DFT results

Formula & Symmetry & Case & Method & Remark & Surface energy γ [J/m²] \\
\hline
LiSn2O3(OH)3 & #62 & (010) face & r2SCAN+rVV10 & - & 0.95 \\
Sr8Ti7SiO24 & #148 & (10-10) face & r²SCAN & may be polar & 1.42 \\
SrAuAl & #187 & (0001) face & r²SCAN & - & 0.82 \\
Ta3S2 & #39 & (010) face & r2SCAN+rVV10 & - & 0.43 \\